Computed values

## Sc₂Se₂Te, 2D sheet, in-plane strain: -0.75%, biaxial
PBE results
remark: doubtful
electron affinity (EA): 4.9 eV

## ZrSSe, 2D sheet
PBEsol results
remark: doubtful
electron affinity (EA): 5.2 eV

## Bi5SbTe9, sheet, +1% biaxial strain in its plane
HSEsol results
electron affinity (EA): 4.6 eV

## CdI₂, 2D sheet, in-plane strain: +1.6%, biaxial
PBEsol results
electron affinity (EA): 3.9 eV

## Zn4Se3Te, sheet
PBE results
remark: doubtful
electron affinity (EA): 3.9 eV

## ordered WS₀.₅Se₁.₅, 2D sheet
r²SCAN results
remark: doubtful
electron affinity (EA): 3.4 eV

## ordered Sc₂Se₁.₅Te₁.₅, 2D sheet
PBE results
electron affinity (EA): 4.9 eV

## ordered In₀.₅Ga₀.₅S, 2D sheet, in-plane strain: -1.5%, biaxial
r²SCAN results
remark: doubtful
electron affinity (EA): 4.2 eV

## WTe₂, 2D sheet, in-plane strain: +2%, biaxial
PBE results
electron affinity (EA): 3.4 eV

## GeSb₂Te₄, 2D sheet, in-plane strain: -1%, biaxial
PBEsol results
remark: doubtful
electron affinity (EA): 4.0 eV

## SnSe₂, 2D sheet
HSEsol results
electron affinity (EA): 5.2 eV

## Bi₃SbTe₆, 2D sheet, uniaxial strain of -2.4% parallel to the shortest primitive vector
HSE06@PBE results
electron affinity (EA): 4.2 eV

## TlGaTe₂, 2D sheet, -1.5% in-plane uniaxial strain perpendicular to the shortest lattice vector
revPBE results
remark: doubtful
electron affinity (EA): 3.9 eV

## SnSc2Te4, sheet
r2SCAN+SOC results
electron affinity (EA): 4.5 eV

## WSeS, 2D sheet, uniaxial strain of +2.25% parallel to the shortest primitive vector
PBE results
remark: doubtful
electron affinity (EA): 3.7 eV

## ordered InSe₀.₅S₀.₅, 2D sheet
r²SCAN results
electron affinity (EA): 4.3 eV

## GeS, 2D sheet
revPBE+SOC results
electron affinity (EA): 3.2 eV

## HfSSe, sheet
HSE06 results
electron affinity (EA): 4.8 eV

## TiSSe, 2D sheet, fixed ZrSSe cell
HSE06 results
electron affinity (EA): 5.2 eV

## InGaSSe, 2D sheet
HSE06 results
electron affinity (EA): 3.8 eV

## MnBr₂, 2D sheet
PBE results
electron affinity (EA): 4.4 eV

## ZnCl₂, 2D sheet
r2SCAN+D3(BJ) results
electron affinity (EA): 2.8 eV

## CdF₂, 2D sheet
PBE results
electron affinity (EA): 4.9 eV

## HfSTe, 2D sheet
PBE results
electron affinity (EA): 5.2 eV